Computed values

Crystal, Symmetry, Case, Functional, Remark, Result
TlMo2O2Cl7, "P-1, triclinic", -, r2SCAN, -, maximum local spin moment 0.868 μB
MgGa2, "I4/mmm, tetragonal", "magnesium-site aluminum, on 1 of 9 sublattice sites", HSE12, doubtful, mean density of states in a window of roughly ±0.4 eV centred on E_F 0.334 states/eV per atom
(010)-oriented Mn5Ga6 surface, "Immm, orthorhombic", 9.2 Å thin film, HSE06, -, work function 4.1 eV
BaIrPtO6, "P312, trigonal", -, optB86b-vdW, -, magnetic moment 0.3 μB/atom
Ti2NbSb, "P4/mmm, tetragonal", -, PBEsol, -, cell volume per atom 18 Å3/atom
(100)-oriented TaRuCo2 surface, "I4/mmm, tetragonal", 9.2 Å thin film, MACE-MPA-0 (machine-learned potential), -, γ_surf 2.6 J/m^2
Nb3W4Mo4, -, "(100)-oriented film, about 14 Å thick, orientation given in the ordered crystal's axes, with aluminum in place of the outermost tungsten", PBEsol, -, mean nearest-neighbor separation 2.704 angstrom; height difference Δz between the highest and lowest atoms 12.79 angstrom; separation between a replacement atom and the closest atom in the rest of the thin film 2.660 angstrom
(010)-oriented Sc5ZrN6 surface, "C2/m, monoclinic", 14.3 Å thin film, rMS-RPBEl, -, work function 1.9 eV